Computed values

PBEsol gives the band of the O-H stretch of hydrogen-bonded OH bonded to Si (one mode per cell) at the reacting site before the step Zn-O-H* + Hf(NMe2)4 → Zn-O-Hf(NMe2)3* + HNMe2 (earlier: ZnMe2 binds at O-H and loses Me as CH4, then H2O replaces the grafted group's Me with OH, releasing CH4) on (101)-oriented alpha-cristobalite SiO2 with 4.9 Q3 Si-OH surface sites per nm² (lateral cell size 1.6 nm²) (remark: not checked against measurements) an IR intensity per cell from the dynamic dipole normal to the surface of 370 km/mol.